Computed values

ThAu(110) (Cmcm), outermost layer Th, subsurface Au; r²SCAN; electron work function: 2.91 eV
L12-ordered Mn<sub>3</sub>Ir(111), outermost layer Mn<sub>3</sub>Ir, subsurface Mn<sub>3</sub>Ir; r²SCAN; electron work function: 4.66 eV
NbRu<sub>2</sub>Ir(111) (P4/mmm), outermost layer NbRu<sub>2</sub>Ir, subsurface NbRu<sub>2</sub>Ir; r²SCAN; electron work function: 4.72 eV
MnCoAl<sub>2</sub>(001) (P4/mmm), outermost layer Mn, subsurface Al; r²SCAN; electron work function: 3.60 eV
Sc<sub>3</sub>Se<sub>4</sub>(110) (Cmmm), outermost layer half a layer of Sc, subsurface 2 Se; r²SCAN; electron work function: 2.37 eV
CaAuIn(100) (Pnma), outermost layer In, subsurface Au; r²SCAN; electron work function: 4.13 eV
SrNi<sub>2</sub>P<sub>2</sub>(001) (I4/mmm), outermost layer half a layer of Sr, subsurface P; r²SCAN; electron work function: 1.49 eV
MnTa<sub>2</sub>Se<sub>4</sub>(100) (C2/m), outermost layer half a layer of Mn, subsurface Se; r²SCAN; electron work function: 3.68 eV
IrGe4 (P3121), (10-11) surface, ending in half a plane of Ge over Ge; r²SCAN; electron work function: 4.66 eV
Sc<sub>2</sub>Nb(20-1) (C2/m), outermost layer Sc, subsurface Sc and Nb; r²SCAN; electron work function: 3.35 eV
Sm<sub>9</sub>Ga<sub>4</sub>(110) (I4/m), outermost layer half a layer of Ga, subsurface Sm; r²SCAN; electron work function: 3.22 eV
Ta<sub>6</sub>VPt(100) (Pm-3), outermost layer Ta, subsurface Ta<sub>2</sub>V; r²SCAN; electron work function: 3.93 eV
Ta2Ge (Pnma), (100) surface, ending in half a plane of Ge over Ta; r²SCAN; electron work function: 4.50 eV
Sc<sub>3</sub>ZnO(110) (Pm-3m), outermost layer 2 Sc, subsurface ScZnO; r²SCAN; electron work function: 2.96 eV
Ni<sub>2</sub>ZrSb(10-10) (P6<sub>3</sub>/mmc), outermost layer Ni<sub>2</sub>Zr, subsurface Ni<sub>2</sub>Zr; r²SCAN; electron work function: 4.11 eV
MgZr<sub>3</sub>N<sub>4</sub>(001) (I4/mmm), outermost layer MgZrN<sub>2</sub>, subsurface Zr<sub>2</sub>N<sub>2</sub>; r²SCAN; electron work function: 2.18 eV